Simulation summary

[r2SCAN+U] disodium molybdate (No. 227): magnetic moment = 0.00 μB/atom